Computed values

hexagonal Zr6AlAs2(10-10) surface in P-62m, 6.3 Å film
functional: HSE
remark: doubtful: it includes the strain energy of another functional's geometry
surface formation energy: 1.79 J m⁻²

tetragonal ScCu5Sn2 in P4/mmm, neutral vacant Sn site (12-fold site), 32-atom cell
functional: r2SCAN-L
mean density of states in a window of roughly ±0.4 eV centred on EF: 0.370 states/eV per atom

orthorhombic TaCuGe(001) surface in Pnma, 14.7 Å film
functional: HSE12s+SOC
remark: doubtful: it includes the strain energy of another functional's geometry
surface formation energy: 2.18 J m⁻²

Ta2GaC MAX phase in P63/mmc, Mn substituting for Ta, 1 in 16
functional: r²SCAN
a-axis lattice constant: 3.101 Å
cell parameter along the c axis: 13.54 Å
average distance from the dopant site to its 3 nearest neighbors: 2.147 Å
change in average atomic volume: -0.531 %

hexagonal Ca3Sn(0001) surface in P63/mmc, 5.6 Å film
functional: GGA-PBEsol
surface formation energy: 0.74 J m⁻²

rhombohedral RbKSrCr2O8 in R3m
functional: r²SCAN
formation energy: -2.34 eV per atom

Pb2O3 in P21/c, (001) surface, 10.8 Å film
functional: r2SCAN+rVV10
VBM depth below vacuum: 5.83 eV

AuCu3Al2 in C2/c, neutral Al-on-Cu antisite (next to 6 Al, 2 Au and 4 Cu), 48-atom cell
functional: HSE
mean density of states in a window of roughly ±0.4 eV centred on EF: 0.196 states/eV per atom

tetragonal YSc4(110) surface in I4/mmm, 9.3 Å film
functional: rMS-RPBEl
mean density of states in a window of roughly ±0.2 eV centred on EF: 2.424 states/eV per atom

tetragonal Zr3GeO8 in I-42m, substitutional Mo impurity at the Zr site (8-fold site), 1 in 6
functional: GGA-PBEsol
total spin magnetic moment of the cell: 2 μB
maximum atom-resolved spin moment: 1.591 μB

monoclinic Hf2PS2 in C2/m
functional: rev-vdW-DF2
mean density of states in a window of roughly ±0.4 eV centred on EF: 0.292 states/eV per atom

rhombohedral Ag3TaSSe3 in R3m
functional: r²SCAN
computed electronic band gap: 1.87 eV

rhombohedral MgSnGe2O6 in R3, ultrathin sheet, 2 layers
functional: rVV10
computed minimum direct energy gap: 3.038 eV

tetragonal ScZrGe(001) surface in P4/nmm, 7.5 Å film
functional: rev-vdW-DF2
remark: doubtful: it includes the strain energy of another functional's geometry
surface formation energy: 1.11 J m⁻²

BaNiO2, (100)-oriented slab, about 14 Å thick, with Se for the outermost O
functional: HSE
remark: doubtful
electron affinity (EA): 4.06 eV

tetragonal Li4OBr2(100) surface in I4/mmm, 9.7 Å film
functional: r²SCAN
electron affinity (EA): 1.45 eV

orthorhombic Co2Cu5(100) surface in Immm, 4.9 Å film
functional: r2SCAN+rVV10
computed electronic band gap: 0.00 eV

cubic Cs2RbAsF6(110) surface in Fm-3m, 6.6 Å film
functional: HISS+SOC
computed minimum direct energy gap: 5.798 eV

monoclinic Mg2ZrO4 in C2/m
functional: r2SCAN+rVV10
directionally averaged hole effective mass (harmonic mean): 0.978 m_0

monoclinic Sc2CrC2 in C2/m
functional: r²SCAN
a-axis lattice constant: 10.23 Å
unit-cell parameter b: 4.697 Å
cell parameter along the c axis: 6.231 Å

RhCu3 in I4/mmm, (100) surface, 7.3 Å film
functional: WC
remark: doubtful: it includes the strain energy of another functional's geometry
surface formation energy: 2.03 J m⁻²

triclinic InGa5P3Sb3 in P1
functional: HSE
computed maximum bandgap in the neighbourhood of the Fermi energy: 0.359 eV
computed energy of the lowest unoccupied state relative to the highest occupied state: 0.359 eV

monoclinic ordered CsK0.5Rb0.5Te3 in Cm
functional: PET-OMAD-S (machine-learned potential)
formation energy: -0.72 eV per atom

hexagonal SrHgSn(11-20) surface in P63mc, 4.9 Å film
functional: HSE03
electron affinity (EA): 2.92 eV

Li2UN2 in P-3m1, (11-20) surface, 6.9 Å film
functional: PBEsol+SOC
computed electronic band gap: 0.00 eV

tetragonal NaAgC2(110) surface in P4/mmm, 15.8 Å film
functional: HSE
average nearest-neighbor distance: 1.810 Å
separation of the film's two opposite outermost atomic planes: 13.56 Å
smallest interatomic separation: 1.237 Å

V3Sn5Ge in C2
functional: BLYP
magnetic moment: 0.17 Bohr magnetons per atom

rhombohedral BiSb3 in R-3m
functional: MACE-MPA-0 (machine-learned potential)
formation energy: 0.00 eV per atom

B2 NiAl in Pm-3m, Zn substituting for Al, 25% Zn
functional: TPSS
mean density of states in a window of roughly ±0.4 eV centred on EF: 0.492 states/eV per atom

Ba2CaFeO6 in Fm-3m, (110) surface, 8.7 Å film
functional: HSE12s
maximum atom-resolved spin moment: 3.123 μB

NbMoSi in P-62m, (10-10) surface, 17.9 Å film
functional: HSE
mean density of states in a window of roughly ±0.2 eV centred on EF: 0.367 states/eV per atom

triclinic SrCl4 in P-1
functional: HSE
formation energy: -1.53 eV per atom